compound  case  functional  net IAO charge on the outer-sphere waters [e]
aqueous [Ru(C3H4N2)2(H2O)4]²⁺  octahedral, singlet, ligand bound by 2 ring N, protonated at ring N ×2; ligand, in any protonation state: pyrazole  ωB97M-V/SMD//B3LYP-D4 with 12 explicit outer waters  0.47
[TeO(C3H2O4)(OH)4]²⁻ dianion in the aqueous phase  octahedral, singlet, ligand bound by 1 carboxyl O; ligand, in any protonation state: malonate  ωB97M-V/SMD//B3LYP-D4 with 12 explicit outer waters  -0.55